Crystal; Space group; Case; Theory; Remark; Result
Ag1 Cd2 Fe1; #123; -; HSE12s; doubtful; "modulus of rigidity (Hill average) 32.24 GPa; Hill-averaged Young's modulus 83.54 GPa; Hill-averaged Poisson ratio 0.296; longitudinal wave speed cL in a polycrystal 3.599 km s⁻¹; speed of sound (shear waves, polycrystal) 1.939 km s⁻¹; Debye temperature ΘD from the average sound velocity 242.3 K"
Co1 In1 Pt2; #123; -; PBEsol; -; average volume per atom 15.0 Å^3/atom
Ag2ZnCl4; I-42m; -; HSE06; -; average volume per atom 29.2 Å^3/atom
TiCo2In; Fm-3m; -; PBEsol+SOC; -; magnetic moment per atom 0.26 Bohr magnetons per atom
Ga1 In1 S1 Se1; #8; -2.25% biaxial strain in the (001) plane; MACE-MPA-0+D3(BJ) (machine-learned potential); -; average volume per atom 24.1 Å^3/atom
CaMo2O4; Cmcm; -; PBEsol; -; average volume per atom 11.1 Å^3/atom
ZnMnO3; R-3; -; PBEsol; -; average volume per atom 9.6 Å^3/atom
Ba2 Ca2 Cl1 Sb1 Te2; #139; -; PBEsol; -; Debye temperature ΘD from the average sound velocity 203.1 K